First-principles data

ordered Hf0.5Ti0.5Nb4 (Cmmm); DFT (r2SCAN); lowest zone-center optical phonon frequency (negative if imaginary) -33.04 cm⁻¹